DFT results

| crystal | space group | system | functional | remark | result |
|---|---|---|---|---|---|
| β-Si3N4 | P63/m | Se on N's site, 2c (on the threefold axis) N site, charge -1, no free-carrier scattering, 1e20 defects/cm³ | r²SCAN + T-matrix and Boltzmann transport | this method missed its lab check on dopants that give free carriers; the defect's scattering is probably a little low; this method makes the pure crystal's conductivity far too high | mean phonon-defect scattering rate from the force-constant change alone (2 THz) 0.63 ns⁻¹; mean phonon-defect scattering rate from the force-constant change alone (3 THz) 8.7 ns⁻¹; mean phonon-defect scattering rate from the force-constant change alone (4 THz) 12 ns⁻¹; mean phonon-defect scattering rate from the force-constant change alone (6 THz) 160 ns⁻¹; mean phonon-defect scattering rate from the force-constant change alone (8 THz) 150 ns⁻¹; mean phonon-defect scattering rate from the force-constant change alone (12 THz) 140 ns⁻¹ |
| the reaction SiF3N(CH3)2* → N(CH3)2* + SiF3* on Si-terminated MnP-type RhSi(011) (axes b < a < c) | - | - | harmonic transition-state theory on rev-vdW-DF2 | this method missed its lab check on barriers | log10 of the reaction probability per collision from the gas (300 °C) -0.4 |
| aqueous-phase reaction in which the HO2⁻ anion oxidizes the Si-H bond of a Si(SiH3)3-H cluster used to model silicon | - | 1 additional explicit water molecule(s), etchant 1 mol/L, stepwise oxidation | r²SCAN-D4/SMD//B3LYP-D4 | this method missed its lab check; the change with temperature is unreliable; with so few waters the barrier may be far off | log10 of the Eyring rate per bond in s⁻¹ (80 °C, 1 mol/L of etchant) 6.7 |
| gallium substituting for hafnium near the interface of amorphous HfO2 on amorphous InGa3Zn2O8 | - | 1.9 Å into the amorphous HfO2 from interface 1, at a site bonded to 6 O, Fermi level at the VBM of amorphous InGa3Zn2O8, against α-Ga and hcp Hf | HISS | one site in one model; a hybrid's energy for a metal is a doubtful reference; not checked against measurements | formation energy (charge 0) 7.42 eV; formation energy (charge -1) 9.26 eV |
| amorphous oxide of In and Zn in the atomic ratio 2:1 | - | In atom (bonded to 5 O; 2.71 Å from the defect) at interstitial H (charge -1; as a hydroxyl; nearest metals Zn at 2.5 Å, Zn at 2.6 Å, In at 2.7 Å, In at 2.8 Å and In at 2.9 Å) | HSE06 on r²SCAN geometries | such values missed their lab check, which had only other elements; a learned potential made the glass; metals trap two of the electrons, and in HSE06 such forms are almost never as stable as charge +1; includes a lasting rearrangement of the glass | quadrupole coupling C_Q of ¹¹⁵In 186 MHz |
| Ge-O bond breaking by H2O2(aq), without O-O scission, in GeO2 modeled as a GeF3-OGe(OH)3 cluster | - | 3 added explicit waters, c(etchant) = 1 mol/L, along the associative path | LC-ωPBE-D3(BJ)/SMD//B3LYP-D4 | this method missed its lab check; the change with temperature is unreliable | log10 of the Eyring rate per bond in s⁻¹ (80 °C, 1 mol/L of etchant) 6.1 |
| vacuum-separated HfO2 (112) slab containing 8 cation planes and constructed from the tetragonal structure (space group P42/nmc) | - | orientation given for a 3.6 × 3.6 × 5.2 Å bulk cell, each surface carrying 1 adsorbed HF per 36 Å² | r²SCAN+rVV10 | not checked against measurements; it may have no barrier to the lower form; only metastable | energy above the lowest structure found for this film 59 meV per cation |
| α-Al2O3 | R-3c | C on Al's site next to Ga on Al's site, charge 0, spin 1/2, about C1 symmetry, nucleus: Ga with 6 O at 1.79 to 2.23 Å, part of the defect, 3.18 Å from the atom with the most spin | DD-PBE0 on HSE06 geometries | this charge is never the stable one; the sign means little, as η is near 1 | quadrupole coupling eQVzz/h of ⁶⁹Ga -29.9 MHz |
| ZrC | Fm-3m, #225 | C-site Rh | PBEsol on r²SCAN geometries | not checked against measurements | solution energy (against bulk Rh and diamond) 4.42 eV |
| reaction TiCpCl3(g) + 3 SiH4(g) → TiSi2(s) + CpH(g) + SiCl2(g) + 5 H2(g) + HCl(g) | - | - | ωB97M-V with measured sublimation enthalpies and rev-vdW-DF2's formation energy of the solid | this method missed its lab check | reaction enthalpy at 298 K 1.80 eV |
| WN | Pm-3m, #221 | Cl interstitial migration, in its equilibrium configuration Cl kicks out a host N atom and occupies its site | r²SCAN+rVV10 on rescaled r²SCAN geometries | not checked against measurements; the lowest interstitial has a host atom off its site, which may take a high barrier to reach; in the undisturbed crystal it would dissolve less, bind to vacancies much more strongly and perhaps move faster; a lower path may have been missed | migration barrier for diffusion in three dimensions (without zero-point energy) 5.59 eV; migration barrier for diffusion in three dimensions (with zero-point energy from r2SCAN) 5.57 eV |
| Ta2AlC | P63/mmc, #194 | Mn interstitial migration | PBEsol on r²SCAN geometries | not checked against measurements | migration barrier (within the (001) plane) 0.34 eV; upper bound on the migration barrier (in all three dimensions) 5.77 eV; solution energy at the highest saddle (against bulk Mn) 2.42 eV |
| bare rutile SnO2(110) | - | ordered monolayer of the phosphonic acid C12H24F3O3P (R-PO(OH)2 → RPO3H* + H*, R = 12,12,12-trifluorododecyl, H* on a surface anion) | BEEF-vdW on rev-vdW-DF2 geometries | not checked against measurements; sensitive to the slab's thickness; a small difference, which magnifies errors; at one density or more, not every molecule is bonded to the surface; at one density or more, a proton has passed between the heads, so the equation gives their average form | reaction energy per added molecule (on going from 3.11 to 4.66 per nm², negative if favourable) -1.0 eV |
| short-circuited W(110)/Pca2_1-Hf0.5Zr0.5O2(001)/W(110) heterostructure | - | 8 cation planes thick, ordered alloy, bcc W strained to fit the film, single domain, polarization counted from cubic fluorite, with Ge in place of all the outermost cations at its top interface, polarized away from the top interface, at the interface that the polarization points away from | r²SCAN+rVV10 | not checked against measurements; an interface reacted; the film reconstructed here | distance from the film's outermost cations to the electrode's first plane 2.54 Å; buckling of the electrode's first plane 0.41 Å; Bader charge of the nearer half of the electrode 7.44 e/nm²; mean Bader charge of the film's outermost O -1.09 e; greatest height of the film's O beyond its outermost cations 1.37 Å |
| silanol-terminated SiO2 (α-cristobalite, (101) face) with 4.9 single ≡Si–OH sites per nm² | - | C atom (in C2H5OSb; bonded to 3 H and C) of the adsorbed product of the step O-Sb(OEt)2* + H → O-Sb(OEt)* + EtOH (earlier: Sb(OEt)3 binds at O-H and loses OEt as EtOH), adsorbate coverage of 0.61 per nm² | HSE06 ΔSCF on r²SCAN+rVV10 geometries | its lab check passed, but had no case like this; the product may have lower forms; less sure, as electrons probably drifted into a level that the hole pulls down | core-level C 1s binding energy (from the vacuum level of the adsorbate-free surface, calibrated to one measured line) 289.93 eV |
| pristine rhodium (111) substrate | - | surface Rh atom (bonded to 9 Rh, and to C and Co of the adsorbate; 0.2 Å above the adsorbate-free surface's top heavy atom; one of 2 alike) beside intact adsorbed CoCp2, adsorbate coverage of 1.01 per nm² | PBEsol ΔSCF on r²SCAN+rVV10 geometries | its lab check passed, but had no case like this; partly dissociated, with a bond stretched by over 18%; includes a rearrangement of the slab | core-level Rh 3d5/2 binding energy (from the Fermi level, calibrated to one measured line) 307.03 eV; core-level Rh 3d5/2 binding-energy shift (relative to the substrate's own line) -0.19 eV |
| CH3CH2OH* → CH2CH2OH* + H* on Mo(110) precovered with 1.7 C6H6/nm² | - | surface cell area 1.75 nm² | r²SCAN+rVV10//rev-vdW-DF2 | the same calculation in rev-vdW-DF2 missed its lab check on clean surfaces' barriers | activation barrier from the adsorbed reactant 0.71 eV; reverse activation barrier from the separately adsorbed products 1.30 eV |
| SiF adsorbed on Si-terminated tetragonal WSi2(112) precovered with 12.1 O per nm² | - | 1.24 nm² cell | r²SCAN+rVV10//rev-vdW-DF2 | the same calculation in rev-vdW-DF2 missed its lab check on clean surfaces; the surface itself rearranges; the layer rearranges into a higher form than its reference, and a lower one may exist; an adsorbed state may be short-lived; may include a further rebuilding of the surface | formation energy (against HF(g), SiH4(g) and H2(g)) -1.14 eV; change in adsorption energy from the clean surface (positive if weaker) 0.26 eV |
| interstitial H in amorphous In-Al oxide (In:Al = 2:1) | - | mean over sites | HSE06 (relaxed in HSE06) | a learned potential made the glass; not checked against measurements; some of its traps are shallow in r2SCAN, and may ionise in a larger cell | energy as a hydroxyl beside two trapped electrons less that as a hydride (charge -1) -0.53 eV |
| silicon dangling bond back-bonded to three silicon atoms near the interface of HfO2 with Si(001) | - | 0.6 Å into the Si from interface 1, the upper (001) face of Si against HfO2, total charge 0, reaction: Si• + H2 → Si-H + H | RPBE | one path at one site in one model; the same calculation in HSE06 missed its lab check | reaction energy from separated reactants to separated products 1.51 eV |
| TaBr5* + H* → TaBr4* + HBr* step on Al-terminated Al3Ta(110) bearing a H precoverage of 17.2 atoms per nm² | - | surface cell area 1.4 nm² | RPBE//rev-vdW-DF2 | the surface itself rearranges; the layer rearranges into a higher form than its reference, and a lower one may exist; it may split as it lands; the barrier may be too high, as the path starts above the reactants' lowest state; close to its periodic image, so may depend on the cell's size; the search may have missed a lower arrangement of the layer; may include a further rebuilding of the surface; the path's real top is probably higher; only an estimate, as no saddle converged | activation barrier from the separately adsorbed reactants 3.61 eV |
| amorphous SiO2 between TiN(001) electrodes with 1.7 more O per nm² | - | Ti atom (bonded to 5 N at 2.01 to 2.16 Å and 1 F at 2.21 Å; bonded to the added F; in the electrode's outer plane) at F on O's site (2.0 Å into the amorphous SiO2 from the electrode's outer plane) in a stack | LAK ΔSCF on r²SCAN geometries | atoms' shifts narrowly missed their lab check; one small model of the interface | core-level Ti 2p binding-energy shift (relative to the same atom without the defect) 0.23 eV |
| GaAs | F-43m, #216 | Ni on Ga's site at the As core of the perfect 60° dislocation, Burgers vector 1/2⟨110⟩, line along ⟨110⟩, glide plane (111), core structure: glide set, with a 5/7 ring and a single period, one defect per 16.0 Å of line | HSE06 on r²SCAN geometries | the same calculation in r2SCAN missed its lab check in Si; includes the potential of a charged line, which depends on the cell | binding energy to the dislocation (positive if they attract, Fermi level 0.17 eV above the valence band) 1.46 eV; binding energy to the dislocation (positive if they attract, Fermi level 1.08 eV above the valence band) 0.42 eV |
| a 4-atom Pd cluster on bare TaC(100) | - | unreacted with the surface | PBEsol | the same calculation in r2SCAN+rVV10 missed its lab check | energy of the heaped or upright form less the flat-lying form 0.70 eV |
| H interstitial close to the Ge(001)/Al2O3 interface | - | 0.9 Å into the amorphous Al2O3 from interface 1, the upper (001) face of Ge against Al2O3, bonded to 1 O at charge +1, bonded to 1 O at charge -1, Fermi level at the VBM of Ge, against H2 molecules | r2SCAN | one site in one model; not checked against measurements | formation energy (charge +1) -0.44 eV |
| α-Ga2O3 (R-3c) doped with F on 4.17% of the O sites (2.6×10²¹ cm⁻³) | - | periodically repeated neutral dopants, lattice constants fixed at the undoped r2SCAN values, no SOC | r2SCAN | not checked against measurements | dopant scattering potential for electrons (rms matrix element times cell volume, between states 0.86 Å⁻¹ apart and 1.91 eV from the band edge) 16 eV Å³ |
| amorphous oxide of In and Ga in the atomic ratio 1:2 | - | Ga atom (bonded to 4 O; to 5 O without the defect; 3.68 Å from the defect) at interstitial H (charge -1; as H on metal; nearest metals Ga at 1.6 Å, In at 2.5 Å, Ga at 2.7 Å, Ga at 2.8 Å and In at 3.5 Å) | r2SCAN | such values missed their lab check; a learned potential made the glass; usually not the lowest form at this charge; includes a lasting rearrangement of the glass | quadrupole coupling C_Q of ⁷¹Ga 13.6 MHz; field-gradient asymmetry η 0.80 |
| amorphous In-Ga-Zn oxide (In:Ga:Zn = 2:3:1) | - | O atom (bonded to 2 In and 2 Ga; 2.74 Å from the defect) at an O vacancy (charge +2; the missing O was bonded to 1 In and 2 Ga; nearest metals Ga at 1.9 Å, Ga at 2.3 Å, In at 2.5 Å, In at 3.0 Å and Ga at 3.2 Å) | r2SCAN | such values missed their lab check; a learned potential made the glass | quadrupole coupling C_Q of ¹⁷O -1.84 MHz; field-gradient asymmetry η 0.58 |
| amorphous mixed oxide of indium, gallium and zinc in the atomic proportions 2:1:3 | - | O atom (bonded to 2 In and 2 Zn; 2.18 Å from the defect) at interstitial H (charge -1; as a hydroxyl; nearest metals Zn at 2.5 Å, In at 2.5 Å, Zn at 2.5 Å, Zn at 2.6 Å and In at 2.7 Å) | r2SCAN | not checked against measurements; a learned potential made the glass; it may ionize in a larger cell; metals trap two of the electrons, and in HSE06 such forms are almost never as stable as charge +1; without the cell's charged background, about 0.2 eV higher per unit of positive charge; with the core hole its sign may differ | initial-state O 1s binding-energy shift (relative to its element's mean in the defect-free film) 0.20 eV; initial-state O 1s binding-energy shift (relative to the same atom without the defect) 0.18 eV |
| TiO2 (amorphous) | - | reaction Ti-O + CH3OH → Ti-OCH3 + H-O of one molecule with one Ti-O bond, at the saddle point, site: 1.93 Å Ti–O bond selected for low product energy, Ti coordinated by 5 O, leaving O by 2 Ti, angle to the bond 155° | r²SCAN+rVV10 | a learned potential made the glass; other bonds change too; the attacked bond doesn't fully break | imaginary wavenumber with the rest of the glass held still 887 cm-1; distance from the attacked Ti to the leaving O 2.12 Å; distance from the attacked Ti to the molecule's O 2.12 Å; distance from the molecule's O to the transferred H 1.18 Å; distance from the leaving O to the transferred H 1.27 Å |
| pristine gold (111) substrate | - | adsorbed product of the step SiH2Cl2 → SiH2Cl* + Cl*, adsorbate coverage of 0.86 per nm² | r²SCAN on r²SCAN+rVV10 geometries | the real surface's full reconstruction is left out; the product may have lower forms | work function with the adsorbate 5.39 eV |
| 3C-SiC | F-43m | interstitial Pt, charge +2, no free-carrier scattering | HSE06 (partly with r²SCAN force constants) + T-matrix and Boltzmann transport | the same calculation in r2SCAN missed its lab check on dopants that give free carriers; the defect's scattering is probably a little low; may not be converged in the phonon mesh; rough, as it's largely extrapolated to long waves; from a small supercell, whose images affect the defect strongly | lattice thermal conductivity at 300 K (1e21 defects/cm³) 33.2 W/(m K) |